rhombohedral ZrBi2CaO6 [R3, no. 146] was studied in MACE-MPA-0+D3(BJ) (machine-learned potential) (remark: without LO-TO splitting), where its ω_max(Γ) equals 621 cm^-1.
Within HSE06@PBE, orthorhombic SrBrCl [Cmmm, no. 65] is found to have a calculated bandgap energy of 6.04 eV.